gaseous FeH2(CO)2⁻, doublet, anion of: dicarbonyldihydridoiron
functional: r²SCAN-D4//ωB97X-D3(BJ)
change in electronic energy from doublet to quartet: 0.83 eV

non-crystalline In–Ga–Zn oxide with [In]:[Ga]:[Zn] = 5:1:3, O atom (bonded to 2 In and 2 Zn at 1.94 to 2.40 Å), no defects, quench #3
functional: r2SCAN
remark: such values missed their lab check; a learned potential made the glass
¹⁷O QCC (C_Q): -1.58 MHz
η (EFG): 0.28